{"compound": "Li2B3N3I2", "space_group": "P321", "method": "DD-RSH-CAM with spin-orbit coupling", "calculated bandgap [eV]": 6.4}
{"compound": "antiperovskite Y3AlC", "method": "r2SCAN+rVV10", "localised surface plasmon Q factor (−ε_1/ε_2) for 633 nm light": 0.00, "reflectivity at 633 nm [%]": 43, "daylight transmittance at a film thickness of 10 nm [%]": 25, "reflectivity difference ΔR between polarisations at λ = 633 nm [points]": 0, "mean interband contribution to Im ε between 800 and 2500 nm": 17.5, "spectrally averaged (700–1350 nm) volume-normalised absorption of a small nanosphere in water [μm² per μm³]": 4.9}
{"compound": "Rb4Ga4SiBr12", "space_group": "R3", "method": "r2SCAN+rVV10", "average volume per atom [Å^3/atom]": 35}
{"compound": "Li2In2SiSe4", "space_group": "Ibam", "method": "r2SCAN+rVV10", "average volume per atom [Å^3/atom]": 25}